Calculated properties

| crystal | case | functional | remark | ¹⁷O quadrupole coupling constant (C_Q) [MHz] |
|---|---|---|---|---|
| a-InGaZnO4 at a low density of 4.75 g/cm³ | O atom (bonded to 4 Zn; 2.63 Å from the defect) at an O vacancy holding one H (charge -1; as H on metal; the missing O was bonded to 1 In and 2 Ga; nearest metals Ga at 1.6 Å, Ga at 1.8 Å, In at 2.3 Å, Zn at 3.2 Å and Zn at 3.2 Å) | HSE06 on r²SCAN geometries | such values missed their lab check; a learned potential made the glass; metals trap two of the electrons, and in HSE06 such forms are almost never as stable as charge +1 | 3.09 |